DFT results

Compound, Space group, Case, Functional, Result, observed
MnF₂, "Pbcn, No. 60", -, r2SCAN+U, mass per unit volume 3.99 g/cm3; energy above the lowest-energy combination of other phases -225 meV/atom, "density 3.99 g/cm³ (orthorhombic high-pressure phase (II), X-ray density, X-ray diffraction)"
TmPtSb, "F4̄3m, No. 216", -, DFT-PBE, mass per unit volume 11.43 g/cm3; energy above the lowest-energy combination of other phases -180 meV/atom; Fermi-level density of states 0.00 per eV per atom, -
MgIn₂S₄, "P3̄m1, No. 164", -, r2SCAN+rVV10, mass per unit volume 3.83 g/cm3; energy above the lowest-energy combination of other phases 37 meV/atom; energy of cohesion 3.79 eV atom⁻¹, "MgIn2S4 (spinel, Fd-3m): density 4.132 g/cm³ (X-ray density)"
Ti, Fm-3m, -, optB86b-vdW, mass per unit volume 4.71 g/cm3; Fermi-level density of states 1.699 per eV per atom, Ti (P63/mmc): density 4.5 g/cm³ (298 K)
Tl₃NbO₄, "Imm2, No. 44", -, r2SCAN+rVV10, mass per unit volume 7.81 g/cm3; energy above the lowest-energy combination of other phases 9 meV/atom; energy of cohesion 4.87 eV atom⁻¹, -
LiMnCrO4, Imma, -, DFT-r2SCAN, mass per unit volume 4.34 g/cm3; energy of cohesion 5.12 eV atom⁻¹, -
(ClO₂)ClO₄, "Cc, No. 9", -, r2SCAN+D4, mass per unit volume 2.47 g/cm3; energy above the lowest-energy combination of other phases 209 meV/atom, -
MgIn₂Se₄, "R3̄m, No. 166", -, DFT-r2SCAN, mass per unit volume 4.83 g/cm3; energy above the lowest-energy combination of other phases -15 meV/atom; energy of cohesion 3.30 eV atom⁻¹, -
KCd₂ScTe₄, "P3̄m1, No. 164", -, DFT-r2SCAN, mass per unit volume 4.98 g/cm3; energy of cohesion 3.01 eV atom⁻¹, -
La₄Pt₅Bi, "P4/m, No. 83", without spin polarization, DFT-PBE, mass per unit volume 11.73 g/cm3; Fermi-level density of states 0.50 per eV per atom, -
CsBiHgTe₃, "Cmcm, No. 63", -, r2SCAN+rVV10, mass per unit volume 6.87 g/cm3; energy above the lowest-energy combination of other phases -22 meV/atom; energy of cohesion 2.51 eV atom⁻¹, -
KZnN, "P4/nmm, No. 129", -, r2SCAN+rVV10, mass per unit volume 4.32 g/cm3; energy above the lowest-energy combination of other phases 146 meV/atom; energy of cohesion 2.48 eV atom⁻¹, -
black dioptase (CuSiO3), R-3, -, DFT-r2SCAN, mass per unit volume 2.98 g/cm3; energy above the lowest-energy combination of other phases 50 meV/atom; energy of cohesion 5.49 eV atom⁻¹, -
Li2CdCl4, P21/m, -, r2SCAN+rVV10, mass per unit volume 2.94 g/cm3; energy above the lowest-energy combination of other phases 43 meV/atom; energy of cohesion 3.19 eV atom⁻¹, -
Mg₅CdPb₃, "P3m1, No. 156", -, DFT-r2SCAN, mass per unit volume 5.87 g/cm3; energy above the lowest-energy combination of other phases 27 meV/atom; energy of cohesion 2.13 eV atom⁻¹; Fermi-level density of states 0.08 per eV per atom, -
Rh₆Hg₂B, "P3̄m1, No. 164", -, DFT-r2SCAN, mass per unit volume 13.15 g/cm3; energy above the lowest-energy combination of other phases 111 meV/atom; energy of cohesion 4.43 eV atom⁻¹; Fermi-level density of states 0.86 per eV per atom, -
SrCdHf₂O₆, "R3, No. 146", -, DFT-r2SCAN, mass per unit volume 8.19 g/cm3; energy above the lowest-energy combination of other phases 35 meV/atom; energy of cohesion 6.45 eV atom⁻¹, -
KLaO₂, "R3̄m, No. 166", -, DFT-r2SCAN, mass per unit volume 4.69 g/cm3; energy above the lowest-energy combination of other phases -112 meV/atom; energy of cohesion 5.48 eV atom⁻¹, "density 4.68 g/cm³ (α-NaFeO2 type, powder, directly measured, not X-ray density)"
Ca₂Pd₃Be, "P6₃/mmc, No. 194", -, DFT-r2SCAN, mass per unit volume 6.40 g/cm3; energy above the lowest-energy combination of other phases 28 meV/atom; energy of cohesion 3.98 eV atom⁻¹; Fermi-level density of states 0.34 per eV per atom, -
MnFeO₂(OH)₂, "Fdd2, No. 43", -, r2SCAN+U, mass per unit volume 4.40 g/cm3; energy above the lowest-energy combination of other phases 26 meV/atom, -
ThCo2Ge2, I4/mmm, -, DFT-r2SCAN, mass per unit volume 9.86 g/cm3; energy of cohesion 5.20 eV atom⁻¹; Fermi-level density of states 0.509 per eV per atom, -
CuNbO₃, "C2/m, No. 12", -, DFT-r2SCAN, mass per unit volume 4.93 g/cm3; energy of cohesion 5.91 eV atom⁻¹, -
ScZr3As4, P4/mmm, -, DFT-r2SCAN, mass per unit volume 6.31 g/cm3; energy above the lowest-energy combination of other phases 38 meV/atom; energy of cohesion 5.43 eV atom⁻¹; Fermi-level density of states 0.45 per eV per atom, -
thiospinel NiCo₂S₄, -, -, DFT-r2SCAN, mass per unit volume 5.04 g/cm3; energy above the lowest-energy combination of other phases -2 meV/atom; energy of cohesion 4.24 eV atom⁻¹; Fermi-level density of states 0.42 per eV per atom, -